{"formula": "reaction Zr(cyclo[CCHCHCHCH])(Cp)* → Zr(Cp)* + cyclo[CCHCHCHCH]* on Si-terminated ZrSi2(021) (axes c < a < b)", "xc": "rev-vdW-DF2", "Zr-C distance in the transition state (breaking bond) [Å]": 3.09, "magnitude of the transition state's imaginary frequency (rigid slab) [cm-1]": 42, "net Bader charge on the adsorbate in the transition state [e]": -0.20, "zero-point correction to the forward barrier [eV]": -0.05}